Computed values

orthorhombic-I ZrO2 [Pbca, orthorhombic], Ta(Zr) defect, under the most favorable growth conditions for the defect by r2SCAN with HSE06 band edges → formation energy with Fermi level in mid gap -1.27 eV